Within transition-state theory on r2SCAN+rVV10 (no better than guessing on published processes), the initial uptake of (1-ethyl-1,4-cyclohexadiene)(ethylbenzene)ruthenium after the inhibitor pyridine (100 Pa; a full layer wherever it stays) on bare TiN(100) versus amorphous Si3N4 with 4.3 NH2 and 4.3 NH per nm² (precursor at 10 Pa) (remark: this method missed its lab check on sticking probabilities; first steps on ideal surfaces, not a film's selectivity; one patch of a glass that a learned potential made; the limits are for a further step that takes 1 s or no time; the slab has a lower form; this approach missed its lab check on selectivity; uptake on Si3N4 is rough; uptake on TiN(100) may be too low) is found to have a lower limit of log10 of the uptake rate on TiN(100) over that on Si3N4 (150 °C) of -56.0 and a upper limit of log10 of the uptake rate on TiN(100) over that on Si3N4 (150 °C) of -53.7.